Computed values

V_O containing one H in amorphous In_4Ga_1Zn_1O_x, Fermi level at E_c, μ referenced to ½E[O2] and ½E[H2]
functional: HISS
remark: a learned potential made the glass; not checked against measurements; some of its traps are shallow in r2SCAN, and may ionise in a larger cell
SD of E_form over sites (charge state -1): 0.56 eV